| formula | space group | method | remark | result |
|---|---|---|---|---|
| Ba5Pd2Au | Fmmm, no. 69 | rMGGAC | - | average DOS within approximately ±0.4 eV of the Fermi level 0.759 states/eV per atom |
| MgTiPdIn | P4mm, no. 99 | BEEF-vdW | - | formation energy from the elements -0.34 eV/atom |
| Cd4Zn2S3Te3 | P3m1, no. 156 | LDA | - | calculated HOMO-LUMO gap 0.024 eV |
| V4Fe4Ir5 | I4/m, no. 87 | PBEsol | without LO-TO splitting | highest optical phonon frequency at Γ 320 cm^-1 |